First-principles data

Formula	Space group	Theory	Remark	Result
Li$_{2}$PbTiSe$_{4}$	Pmm2, orthorhombic	revPBE	doubtful: it includes the strain energy of another functional's geometry	heat of formation -0.9 eV atom⁻¹
CsRbSnF$_{6}$	P3m1, trigonal	LAK	-	average electron effective mass 0.61 m_e